intermetallic Mg2Cu3Ag in R-3m by WC (remark: doubtful: the cell and its end members may not have kept one structure) -> ΔH_mix relative to MgCu2 (Fd-3m) and MgAg2 (Fd-3m) 28.39 meV atom⁻¹